crystal & symmetry & functional & formation energy [eV per atom] \\
\hline
SnCdSiO₅ & C2/c & HSE06 hybrid DFT & -2.02 \\
AuCa₂N & Cmcm & r2SCAN meta-GGA & -0.93 \\
Pd₄Na₃As₄ & Pmmm & r2SCAN meta-GGA & -0.46 \\
PdZrCl6 & C2/c & r2SCAN+rVV10 & -1.60 \\